Calculated properties

WC predicts that hexagonal SrPd₃Au₂ in P6/mmm has an average DOS within approximately ±0.2 eV of the Fermi level of 0.543 states/eV per atom.
DFT-HSE06 predicts that cubic CaYZn₄ in F4̄3m has an average DOS within approximately ±0.2 eV of the Fermi level of 0.348 states/eV per atom.
DFT-PBEsol gives tetragonal SnSe₃ in P4/mmm (remark: doubtful) an average DOS within approximately ±0.2 eV of the Fermi level of 0.527 states/eV per atom and a mean magnitude of the group velocity on the Fermi surface of 9.229 10⁵ m/s.
r2SCAN+D3(BJ) predicts that orthorhombic Hf₂ZrVN₄ in Pmmm (at the lattice parameters of Hf₂ZrTiN₄) has an average DOS within approximately ±0.2 eV of the Fermi level of 0.289 states/eV per atom, a spin polarisation in the vicinity of the Fermi level of 2.56 % and a largest single-site spin moment (m_max) of 1.926 μ_B.
PBEsol+D3 gives orthorhombic Au₃Cu₅ in Cmmm (at 9 GPa) an average DOS within approximately ±0.2 eV of the Fermi level of 0.262 states/eV per atom.
DFT-HSE06 gives HfAuCd2 in F-43m an average DOS within approximately ±0.2 eV of the Fermi level of 0.351 states/eV per atom, a mean magnitude of the group velocity on the Fermi surface of 6.994 10⁵ m/s, a Hill shear modulus of 31.37 GPa, an E_Hill of 86.00 GPa, an elastic constant C11 of 124.9 GPa and an elastic constant C12 of 104.0 GPa.
DFT-PBEsol gives orthorhombic CdBiP in I2₁2₁2₁ an average DOS within approximately ±0.2 eV of the Fermi level of 0.038 states/eV per atom, a Hill shear modulus of 17.81 GPa, an E_Hill of 46.00 GPa, a Poisson's ratio from the Hill-averaged bulk and shear moduli of 0.291, an aggregate compressional wave velocity V_P of 2.862 km s⁻¹ and a transverse wave speed c_T in a polycrystalline solid of 1.553 km s⁻¹.
TM gives Hf3S2Se2Te2 in P3m1 (-2.25% biaxial strain in the (0001) plane, other dimensions held) an average DOS within approximately ±0.2 eV of the Fermi level of 0.235 states/eV per atom.
DFT-PBEsol gives SrZn3Ga in I4mm an average DOS within approximately ±0.2 eV of the Fermi level of 0.436 states/eV per atom, an orientationally averaged unscreened plasma frequency of 5.873 eV, an in-plane Drude plasma frequency of 5.729 eV, a c-axis Drude plasma frequency of 6.151 eV, a product of resistivity and electron mean free path, averaged over directions of 11.48 10⁻¹⁶ Ω m² and a resistivity–mean free path product in the basal plane of 11.09 10⁻¹⁶ Ω m².
OFR2 predicts that rhombohedral InGa₄AsSb₄ in R3m has an average DOS within approximately ±0.2 eV of the Fermi level of 0.037 states/eV per atom.
HSEsol gives rhombohedral Zr₃N₂ in R3̄m an average DOS within approximately ±0.2 eV of the Fermi level of 0.310 states/eV per atom.
TM gives A15 V₃Pt in Pm3̄n an average DOS within approximately ±0.2 eV of the Fermi level of 1.429 states/eV per atom.
DFT-HSE06 predicts that orthorhombic Ta₃Mo in Cmcm has an average DOS within approximately ±0.2 eV of the Fermi level of 0.821 states/eV per atom.
DFT-HSE06 predicts that tetragonal YCoGa₅ in P4/mmm has an average DOS within approximately ±0.2 eV of the Fermi level of 0.239 states/eV per atom.
DFT-PBEsol gives orthorhombic Hf₂ZrN in Cmmm (+2.4% [010] uniaxial strain) an average DOS within approximately ±0.2 eV of the Fermi level of 0.467 states/eV per atom, a mean magnitude of the group velocity on the Fermi surface of 3.797 10⁵ m/s, an energy relative to the unstrained structure of 5.915 meV atom⁻¹ and a uniaxial stress σ (positive in tension) of 4.576 GPa.
PBEsol+D3(BJ) gives tetragonal CaLa₂Zn in P4/mmm (-1.6% equibiaxial strain in (100)) an average DOS within approximately ±0.2 eV of the Fermi level of 0.874 states/eV per atom, an energy relative to the unstrained structure of 2.066 meV atom⁻¹ and a mean biaxial stress (tension positive) of -0.674 GPa.